Simulation summary

Compound & Space group & System & Theory & Remark & Result \\
\hline
Ni$_4$Ti & I4/m & - & EAM (force field) & - & C44 94.56 GPa; VRH Poisson's ratio 0.323; longitudinal sound velocity v$_l$ (polycrystalline) 5.461 km s⁻¹; polycrystalline shear wave velocity 2.792 km s⁻¹; Debye temperature from elastic wave velocities 407.9 K \\
WNi2Ag & P4/mmm & - & PBEsol & - & incompressibility 205 GPa \\
BiGa$_2$SbS$_8$ & Cmmm & - & r²SCAN & - & ΔH$_f$ -0.1 eV/atom \\
Cs$_2$O$_8$IBr & I$\bar{4}$m2 & (001) biaxial strain, ε = +1% & HSE06 & - & calculated band-gap energy 4.6 eV \\
Ru4GeSi & P4/mmm & - & PET-OMat-S (machine-learned potential) & - & ΔH$_f$ 0.1 eV/atom \\
C$_2$Si$_3$ & Cm & - & PBEsol & - & lowest q = 0 optical phonon frequency ν$_{opt}$ (minus sign if imaginary) 90.50 1/cm \\
CsRbCaCl2Br2 & I4mm & - & r²SCAN & - & electron effective mass m* 0.40 m0 \\
Hg$_2$Rh$_3$Sb & P$\bar{3}$m1 & - & r²SCAN & - & lowest q = 0 optical phonon frequency ν$_{opt}$ (minus sign if imaginary) 38.55 1/cm \\
Z-phase CrNbN & - & - & r2SCAN+SOC & - & near-Fermi-level density of states (DOS, window half-width ≈ 0.2 eV) 0.364 states/eV per atom \\
Cu$_3$Rh & P$\bar{6}$m2 & - & HSE06 & - & lowest q = 0 optical phonon frequency ν$_{opt}$ (minus sign if imaginary) 72.97 1/cm \\
In$_3$P$_2$Sb & Imm2 & - & r²SCAN & - & atomic volume 29 Å^3/atom \\
W$_5$Ta$_2$ & R$\bar{3}$m & - & PET-MAD-S 1.6 (machine-learned potential) & - & isotropic shear modulus μ (Hill approximation) 103.8 GPa; aggregate Young's modulus Y (VRH) 266.6 GPa; C11 347.8 GPa; C12 135.0 GPa; C13 137.0 GPa; C33 343.7 GPa \\
SnCdRbCsCl$_6$ & R3 & - & r²SCAN & without LO-TO splitting & maximum zone-center phonon frequency (no LO-TO splitting) 265 1/cm \\
Ta$_2$AlScO$_8$ & Cmmm & - & HSE06 & - & calculated band-gap energy 3.9 eV \\
GaO & Imm2 & -0.5% uniaxial deformation along [010] & revPBE0 & - & calculated E$_g$ (direct) 3.596 eV \\
V$_2$Se$_2$BrCl & Pm & - & optB88-vdW & - & magnetic moment 0.7 μB per atom \\